First-principles data

compound	space group	case	functional	remark	result
Ge (germanium)	-	C-vacancy complex (V_Ge–C_Ge), at the measured lattice, charge -2, spin 1, about Cs symmetry, nucleus: Ge with 4 Ge at 2.46 to 2.52 Å, 4.87 Å from the atom with the most spin, mean of 2 alike	r²SCAN on HSE06 geometries	-	spin density integrated over the atom's Voronoi cell 0.070 electrons
ScAl	Pm-3m	W migration by the vacancy mechanism, starting from W on Sc's site and a vacancy of Sc, whose lowest pair has W moved to Al's site	RPBE on r²SCAN geometries	the same calculation in r2SCAN missed its lab check	activation energy of diffusion at a fixed vacancy concentration 1.13 eV
a Si vacancy near the interface of SiO2 on 4H-SiC(11-20)	-	0.7 Å into the 4H-SiC from interface 1, at a site bonded to 3 C + 1 O, Fermi level at the VBM of 4H-SiC, against Si	DFT-r2SCAN	one site in one model; the defect moves or rebonds away from this site; includes a wider rearrangement of the stack; its rebonding leaves an atom further out short of a bond; not checked against measurements	defect formation energy in charge state -1 7.93 eV
amorphous In-Zn oxide (In:Zn = 1:2)	-	In atom (bonded to 5 O at 2.07 to 2.22 Å), defect-free, quenched sample 6	r²SCAN with semicore states	such values missed their lab check, which had only other elements; a learned potential made the glass	¹¹⁵In quadrupolar coupling constant C_Q 418 MHz